Computed values

Calculations on the (111) surface of SrTl3 (Pm-3m) (8.4 Å film) with HSE06 yield a work function φ of 3.21 eV.